Calculated properties

Task: estimate the mBEEF result for Hf₂Cr₃Pt [#166].
Answer: ΔH_f -0.23 eV atom⁻¹

Task: estimate the OFR2 result for Sc₂CuAg [#123].
Answer: ΔH_f -0.27 eV atom⁻¹

Q: What does MS-B86bl give for Ba₂SiSe₅ [#8]?
A: The ΔH_f is -1.25 eV atom⁻¹.

Q: What does r2SCAN give for Zr₃ZnC [#221]?
A: The ΔH_f is -0.53 eV atom⁻¹.

Q: What does PBEsol give for WAlSe₄ [#65]?
A: The ΔH_f is -0.30 eV atom⁻¹.

Task: estimate the AM05 result for ZrTa₂W₃ [#10] (remark: doubtful: it includes the strain energy of another functional's geometry).
Answer: ΔH_f 0.07 eV atom⁻¹

Task: estimate the LDA result for Ca₂Ag₂Al [#71].
Answer: ΔH_f -0.39 eV atom⁻¹

Task: estimate the LDA result for Li2TlI3 [P-4m2].
Answer: ΔH_f -1.30 eV atom⁻¹

Q: What does MACE-MPA-0+D3(BJ) (machine-learned potential) give for TiSnO₄ [#109]?
A: The ΔH_f is -2.54 eV atom⁻¹.

Task: estimate the r2SCAN result for ordered AuGaSe₁.₅S₀.₅ [#8].
Answer: ΔH_f -0.43 eV atom⁻¹

Task: estimate the RPA@r2SCAN result for Hf₃Al₅B [#155].
Answer: ΔH_f -0.19 eV atom⁻¹

Task: estimate the PET-OMAD-S (machine-learned potential) result for Pb₃Ge₁₁ [#160].
Answer: ΔH_f 0.17 eV atom⁻¹

Task: estimate the PBEsol result for TiMnCoSn [#216].
Answer: ΔH_f -0.31 eV atom⁻¹

Task: estimate the r2SCAN result for AgAuO2 [Cmcm] (remark: doubtful: it relaxed to a cell whose proportions differ from the given one's by over 8%).
Answer: ΔH_f -0.08 eV atom⁻¹

Task: estimate the r2SCAN result for LaPtGe₃ [#107].
Answer: ΔH_f -0.80 eV atom⁻¹

Task: estimate the r2SCAN result for LiCuHgPbTe4 [I-4].
Answer: ΔH_f -0.34 eV atom⁻¹

Task: estimate the PBEsol result for Cs₂MgZnSTe₂ [#8].
Answer: ΔH_f -0.99 eV atom⁻¹

Task: estimate the SevenNet-l3i5 (machine-learned potential) result for LuSbO₄ [#12].
Answer: ΔH_f -2.34 eV atom⁻¹

Task: estimate the optPBE-vdW result for ordered Mg₀.₅Hg₀.₅SiAs₂ [#82].
Answer: ΔH_f -0.13 eV atom⁻¹

Q: What does HSE06 give for Mn₅Al [#123] (remark: doubtful: it includes the strain energy of another functional's geometry)?
A: The ΔH_f is 0.26 eV atom⁻¹.

Task: estimate the PET-OMat-S (machine-learned potential) result for ordered HgS₀.₂₅Te₀.₇₅ [#8].
Answer: ΔH_f -0.14 eV atom⁻¹

Q: What does r2SCAN give for LaNi2PN [Cmcm]?
A: The ΔH_f is -0.94 eV atom⁻¹.

Task: estimate the r2SCAN result for CsNaPdH₂ [#107].
Answer: ΔH_f -0.24 eV atom⁻¹

Task: estimate the TPSS result for ordered KSbS₀.₅TeSe₀.₅ [#1] (remark: doubtful: it includes the strain energy of another functional's geometry).
Answer: ΔH_f -0.63 eV atom⁻¹